Calculations on CaScGa8 (C2/m) with PBEsol yield a mean distance from the Ca site to its 20 nearest neighbours of 3.494 Å.